Within HSE06 ΔSCF on r2SCAN geometries, an O atom (neighbours Zn at 1.97 Å (which has 4 O), Zn at 2.03 Å (4 O), In at 2.11 Å (5 O), In at 2.31 Å (6 O); 2.23 Å from the defect) at an O vacancy (charge +2; the missing O was bonded to 2 In and 2 Zn; nearest metals Zn at 1.7 Å, In at 2.2 Å, In at 2.3 Å, Zn at 2.9 Å and Zn at 3.2 Å) in a-InZnO (In:Zn = 1:2) (remark: not checked against measurements; a learned potential made the glass; without the cell's charged background, about 0.2 eV higher per unit of positive charge) is found to have a ΔBE(O 1s) relative to the O mean in the defect-free film of 0.68 eV.